Calculated properties

## CsTlO2 in C2/c
r2SCAN results
magnetic moment: 0.0 μB/atom

## orthorhombic CaTaN2 (calcium tantalum nitride) in Pmmn, no. 59
r2SCAN results
magnetic moment: 0.0 μB/atom

## zeta-O5V2
r2SCAN results
magnetic moment: 0.0 μB/atom

## triclinic Ag2AsO6V in P-1, no. 2
r²SCAN+rVV10 results
magnetic moment: 0.0 μB/atom